Computed values

| formula | space group | case | method | remark | result |
|---|---|---|---|---|---|
| wurtzite AlN | P63mc | Ta on Al's site, charge +2, atom: N with 1 Ta at 1.94 Å and 3 Al at 1.94 to 1.96 Å, 1.9 Å from the defect | r2SCAN meta-GGA | - | Bader charge of N (ground state) -2.06 e; change in the Bader charge of N (from the perfect crystal) 0.34 e |
| (2×2) phase of fcc-site O on Ir(111) at 1/4 ML coverage | - | N atom (bonded to 3 Si, and to Ir of the surface) of intact adsorbed trisilylamine, coverage 0.98 per nm² | r2SCAN on r2SCAN+rVV10 geometries | at best metastable, as a reacted form is lower | Bader charge of N (ground state) -2.15 e; Bader charge of N (with the core hole, counting its charge) -1.70 e; adsorbate's gain of Bader electrons with the core hole (which overstates the charge transfer) 0.46 |
| β-silicon nitride | P63/m | vacancy on the N sublattice paired with a C-on-Si substitution, charge -1, on the N site with 3 Si at 1.73 to 1.74 Å, atom: N with 1 C at 1.55 Å and 2 Si at 1.72 to 1.73 Å, 1.6 Å from the defect | r2SCAN meta-GGA | the vacancy's electrons may be shared out unevenly | Bader charge of N (ground state) -1.91 e; change in the Bader charge of N (from the perfect crystal) 0.40 e |
| wurtzite gallium nitride | - | Li-on-Ga substitution, charge -2 | r2SCAN meta-GGA | - | Bader charge of N (mean over 4 atoms 2.0 Å from the defect's centre) -1.65 e; Bader charge of Ga (mean over 9 atoms 3.1 Å from the defect's centre) 1.61 e; Bader charge of Ga (mean over 3 atoms 3.2 Å from the defect's centre) 1.61 e |
| α-cristobalite SiO2(101) with 4.9 Q³ silanols/nm² | - | N atom (in C6H19N3Sb; bonded to 2 C and Sb) of reacted Sb(NMe2)3 (turned into C6H19N3Sb (with H from the slab, on O)), coverage 0.61 per nm² | r2SCAN on r2SCAN+rVV10 geometries | other products may be lower | Bader charge of N (ground state) -1.30 e |
| Ru(0001) surface with a monolayer of hydrogen adsorbed at fcc hollow sites | - | N atom (in C3H2CoNO4; bonded to H, O and Co, and to Ru of the surface) of reacted Co(CO)3(NO) (turned into C3HCoNO4 (with H from the slab, on H and Ru)), coverage 0.99 per nm² | r2SCAN on r2SCAN+rVV10 geometries | other products may be lower | Bader charge of N (ground state) -0.54 e; Bader charge of N (with the core hole, counting its charge) -0.72 e; adsorbate's gain of Bader electrons with the core hole (which overstates the charge transfer) 0.81 |